[SevenNet-l3i5 (machine-learned potential)] Ge5 Si1 Sn2 (P3m1), -2.4% (0001) biaxial strain: volume = 25.5 Å^3/atom